Calculated properties

When a neutral Zn vacancy in CdZnTe2 (R3m) (28-atom cell, from the pure elements) is calculated with PET-OMat-S (machine-learned potential), the defect formation enthalpy ΔH<sub>f</sub> is 2.18 eV.